Simulation summary

Nb2 Ru3 Ti1 (space group P-3m1), (10-10) facet, 7.6 Å film; r2SCAN; mean distance to the closest neighbouring atom 2.547 Å; film thickness measured between the outermost atomic centers 6.213 Å; shortest interatomic distance d_min 2.470 Å